Computed values

Sn3Pd2Ca3(0 1 0) in C2/m (4.6 Å film) was studied in HSE12s, where its computed electronic band gap equals 0.0 eV.